First-principles data

## β-Si3N4(0001) with 6.0 NH2 and 6.0 NH per nm², Cl atom (bonded to Al; accepting an H bond from N; one of 2 alike) of intact adsorbed AlMeCl2, coverage 0.67 per nm²
r2SCAN on r2SCAN+rVV10 geometries results
Bader atomic charge q(Cl) in the electronic ground state: -0.83 e
Bader charge of Cl with the core hole (hole charge included): 0.00 e
number of electrons gained by the adsorbate on core-hole formation from Bader analysis, which overestimates the charge transfer: 0.09
initial-state Cl 2p3/2 CLS range over like atoms (max − min): 0.06 eV

## fluorinated m-HfO2(001) with 7.6 bridging F/nm², Cl atom (bonded to Hf, and to Hf of the surface; one of 2 alike) of intact adsorbed HfCl4, coverage 0.95 per nm²
r2SCAN on r2SCAN+rVV10 geometries results
remark: one of several forms of this termination; the surface is metastable, as it has a lower form
Bader atomic charge q(Cl) in the electronic ground state: -0.62 e
Bader charge of Cl with the core hole (hole charge included): 0.07 e
number of electrons gained by the adsorbate on core-hole formation from Bader analysis, which overestimates the charge transfer: 0.18

## Si0.5Ge0.5(100)-(2×1) with the dangling bond of every dimer atom saturated by one H, Cl atom (in ClMoO2; bonded to Mo) of the adsorbed product of the step Si-H* + MoO2Cl2 → Si-MoO2Cl* + HCl, coverage 0.82 per nm²
r2SCAN on r2SCAN+rVV10 geometries results
remark: one random arrangement of the alloy; the product may have lower forms; less sure, as electrons probably drifted into a level that the hole pulls down
Bader charge of Cl with the core hole (hole charge included): 0.07 e
number of electrons gained by the adsorbate on core-hole formation from Bader analysis, which overestimates the charge transfer: 0.43

## bare NiSi(010), in the setting Pnma, whose b is the shortest axis, Cl atom (in Cl2Ge; bonded to Ge) of reacted GeCl4 (split into Cl3Ge (on Ni and Si) and Cl (on Si)), coverage 0.89 per nm²
r2SCAN on r2SCAN+rVV10 geometries results
remark: the thin slab distorts; the surface is metastable, as it has a lower form; other products may be lower
Bader atomic charge q(Cl) in the electronic ground state: -0.51 e

## bare m-ZrO2(-111) surface, Cl atom (in Cl2HSi; bonded to Si, and to Zr of the surface; one of 2 alike) of reacted SiHCl3 (split into Cl2HSi (on O and Zr) and Cl (on Zr)), coverage 0.75 per nm²
r2SCAN on r2SCAN+rVV10 geometries results
remark: other products may be lower
Bader atomic charge q(Cl) in the electronic ground state: -0.75 e
Bader charge of Cl with the core hole (hole charge included): 0.01 e
number of electrons gained by the adsorbate on core-hole formation from Bader analysis, which overestimates the charge transfer: 0.16

## silanol-terminated SiO2 (α-cristobalite, (101) face) with 4.9 single ≡Si–OH sites per nm², Cl atom (bonded to Ga; accepting an H bond from O; one of 3 alike) of intact adsorbed GaCl3, coverage 0.61 per nm²
r2SCAN on r2SCAN+rVV10 geometries results
Bader atomic charge q(Cl) in the electronic ground state: -0.58 e
Bader charge of Cl with the core hole (hole charge included): 0.12 e
number of electrons gained by the adsorbate on core-hole formation from Bader analysis, which overestimates the charge transfer: 0.10
initial-state Cl 2p3/2 CLS range over like atoms (max − min): 0.35 eV

## bare Ir(111) slab, Cl atom (in Cl3Ge; bonded to Ge) of reacted GeCl4 (split into Cl3Ge (on Ir) and Cl (on Ir)), coverage 0.98 per nm²
r2SCAN on r2SCAN+rVV10 geometries results
remark: other products may be lower; a charge-transfer final state, so the main line may lie higher
Bader charge of Cl with the core hole (hole charge included): 0.06 e
number of electrons gained by the adsorbate on core-hole formation from Bader analysis, which overestimates the charge transfer: 0.74

## bare Si(100) p(2×2) surface with tilted dimers, Cl atom (bonded to Si of the surface) of reacted SiMe2Cl2 (split into C2H6ClSi (on Si) and Cl (on Si)), coverage 0.85 per nm²
r2SCAN on r2SCAN+rVV10 geometries results
remark: other products may be lower
Bader atomic charge q(Cl) in the electronic ground state: -0.77 e
Bader charge of Cl with the core hole (hole charge included): -0.04 e
number of electrons gained by the adsorbate on core-hole formation from Bader analysis, which overestimates the charge transfer: 0.16

## bare (110) face of RuAl, Cl atom (in Cl4W; bonded to W, and to 2 Ru of the surface) of reacted WCl6 (split into Cl4W (on Al and Ru) and 2 × Cl (on Al and Ru)), coverage 1.00 per nm²
r2SCAN on r2SCAN+rVV10 geometries results
remark: other products may be lower
Bader atomic charge q(Cl) in the electronic ground state: -0.53 e
Bader charge of Cl with the core hole (hole charge included): -0.04 e
number of electrons gained by the adsorbate on core-hole formation from Bader analysis, which overestimates the charge transfer: 0.70

## bare Ru(0001), Cl atom (in Cl4W; bonded to W) of the adsorbed product of the step WCl5 → WCl4* + Cl*, coverage 0.99 per nm²
r2SCAN on r2SCAN+rVV10 geometries results
remark: the product may have lower forms
Bader atomic charge q(Cl) in the electronic ground state: -0.52 e
Bader charge of Cl with the core hole (hole charge included): 0.02 e
number of electrons gained by the adsorbate on core-hole formation from Bader analysis, which overestimates the charge transfer: 0.84

## gaseous indium trichloride (InCl3), Cl atom (bonded to In; one of 3 alike), isolated molecule
r2SCAN on r2SCAN+rVV10 geometries results
Bader atomic charge q(Cl) in the electronic ground state: -0.53 e
Bader charge of Cl with the core hole (hole charge included): 0.15 e

## hydroxylated α-Al2O3(0001), with 15.3 bridging OH per nm², Cl atom (in Cl2HHfO; bonded to Hf; accepting an H bond from O; Cl-Hf 2.43 Å) of the adsorbed product of the step O-HfCl3* + H2O → O-HfCl2(OH)* + HCl (earlier: HfCl4 binds at O-H and loses Cl as HCl), coverage 0.73 per nm²
r2SCAN on r2SCAN+rVV10 geometries results
remark: the product may have lower forms
Bader atomic charge q(Cl) in the electronic ground state: -0.70 e
Bader charge of Cl with the core hole (hole charge included): 0.07 e
number of electrons gained by the adsorbate on core-hole formation from Bader analysis, which overestimates the charge transfer: 0.17

## bare Rh(111) slab, Cl atom (bonded to 3 Rh of the surface) of the adsorbed product of the step AlCl3 → AlCl2* + Cl*, coverage 1.01 per nm²
r2SCAN on r2SCAN+rVV10 geometries results
remark: the product may have lower forms
Bader atomic charge q(Cl) in the electronic ground state: -0.39 e
Bader charge of Cl with the core hole (hole charge included): 0.00 e
number of electrons gained by the adsorbate on core-hole formation from Bader analysis, which overestimates the charge transfer: 0.65

## Al3Sc (scandium trialuminide) in Pm-3m, No. 221, one Cl atom captured by the Sc monovacancy, Cl next to 12 Al
DFT-r2SCAN results
partial charge on chlorine from Bader analysis: -1.09 e
Bader atomic volume of chlorine: 19.5 Å³

## clean anatase-TiO2(101) slab, Cl atom (in Cl3Hf; bonded to Hf) of the adsorbed product of the step HfCl4 → HfCl3* + Cl*, coverage 0.86 per nm²
r2SCAN on r2SCAN+rVV10 geometries results
remark: the product may have lower forms
Bader atomic charge q(Cl) in the electronic ground state: -0.59 e
Bader charge of Cl with the core hole (hole charge included): 0.11 e
number of electrons gained by the adsorbate on core-hole formation from Bader analysis, which overestimates the charge transfer: 0.26

## gaseous tantalum pentachloride (TaCl5), Cl atom (bonded to Ta; Cl-Ta 2.27 Å; one of 3 alike), isolated molecule
r2SCAN on r2SCAN+rVV10 geometries results
Bader atomic charge q(Cl) in the electronic ground state: -0.48 e
Bader charge of Cl with the core hole (hole charge included): 0.13 e

## bare Mo(110) slab, Cl atom (bonded to 3 Mo of the surface; one of 3 alike) of the adsorbed product of the step MoCl3* → MoCl2* + Cl* (earlier: MoCl5 dissociates at its bond to Cl, then the fragment gives Cl to the face), coverage 0.89 per nm²
r2SCAN on r2SCAN+rVV10 geometries results
remark: the product may have lower forms
Bader atomic charge q(Cl) in the electronic ground state: -0.64 e
Bader charge of Cl with the core hole (hole charge included): -0.11 e
number of electrons gained by the adsorbate on core-hole formation from Bader analysis, which overestimates the charge transfer: 0.54
initial-state Cl 2p3/2 CLS range over like atoms (max − min): 0.12 eV

## bare Cu(111) slab, Cl atom (in Cl2HSi; bonded to Si; one of 2 alike) of reacted SiHCl3 (split into Cl2HSi (on Cu) and Cl (on Cu)), coverage 1.14 per nm²
r2SCAN on r2SCAN+rVV10 geometries results
remark: other products may be lower
Bader atomic charge q(Cl) in the electronic ground state: -0.74 e
Bader charge of Cl with the core hole (hole charge included): -0.06 e
number of electrons gained by the adsorbate on core-hole formation from Bader analysis, which overestimates the charge transfer: 0.68
initial-state Cl 2p3/2 CLS range over like atoms (max − min): 0.12 eV

## adsorbate-free (111) surface of CoSi2 with Si/Co/Si as its top three atomic layers, Cl atom (bonded to Si and Co of the surface) of reacted SiH3Cl (split into SiH3 (on Co and Si) and Cl (on Co and Si)), coverage 0.91 per nm²
r2SCAN on r2SCAN+rVV10 geometries results
remark: other products may be lower
Bader atomic charge q(Cl) in the electronic ground state: -0.67 e
Bader charge of Cl with the core hole (hole charge included): -0.09 e
number of electrons gained by the adsorbate on core-hole formation from Bader analysis, which overestimates the charge transfer: 0.47

## bare W(110) slab, Cl atom (in ClMo; bonded to Mo, and to 2 W of the surface) of the adsorbed product of the step MoCl3* → MoCl2* + Cl* (earlier: MoCl5 dissociates at its bond to Cl, then the fragment gives Cl to the face), coverage 0.88 per nm²
r2SCAN on r2SCAN+rVV10 geometries results
remark: one Cl had left the Mo atom beforehand, which the equation doesn't show; the product may have lower forms
Bader atomic charge q(Cl) in the electronic ground state: -0.64 e
Bader charge of Cl with the core hole (hole charge included): -0.09 e
number of electrons gained by the adsorbate on core-hole formation from Bader analysis, which overestimates the charge transfer: 0.68

## bare NiAl(110), Cl atom (bonded to B, and to Al of the surface; one of 2 alike) of intact adsorbed BCl3, coverage 1.08 per nm²
r2SCAN on r2SCAN+rVV10 geometries results
Bader atomic charge q(Cl) in the electronic ground state: -0.75 e
Bader charge of Cl with the core hole (hole charge included): -0.10 e
number of electrons gained by the adsorbate on core-hole formation from Bader analysis, which overestimates the charge transfer: 0.51

## pristine (10-10)-oriented slab of wurtzite-phase ZnO, Cl atom (bonded to 2 Zn of the surface) of the adsorbed product of the step HfCl4 → HfCl3* + Cl*, coverage 0.75 per nm²
r2SCAN on r2SCAN+rVV10 geometries results
remark: the product may have lower forms
Bader atomic charge q(Cl) in the electronic ground state: -0.60 e
Bader charge of Cl with the core hole (hole charge included): 0.07 e
number of electrons gained by the adsorbate on core-hole formation from Bader analysis, which overestimates the charge transfer: 0.29

## bare (110) face of GaAs, Cl atom (bonded to Hf, and to Ga of the surface; one of 2 alike) of intact adsorbed HfCl4, coverage 0.74 per nm²
r2SCAN on r2SCAN+rVV10 geometries results
Bader atomic charge q(Cl) in the electronic ground state: -0.66 e
Bader charge of Cl with the core hole (hole charge included): 0.01 e
number of electrons gained by the adsorbate on core-hole formation from Bader analysis, which overestimates the charge transfer: 0.24

## bare (10-10) face of GaN, Cl atom (bonded to Ga of the surface) of the adsorbed product of the step MoO2Cl2 → MoO2Cl* + Cl*, coverage 1.01 per nm²
r2SCAN on r2SCAN+rVV10 geometries results
remark: the product may have lower forms
Bader atomic charge q(Cl) in the electronic ground state: -0.59 e
Bader charge of Cl with the core hole (hole charge included): 0.10 e
number of electrons gained by the adsorbate on core-hole formation from Bader analysis, which overestimates the charge transfer: 0.26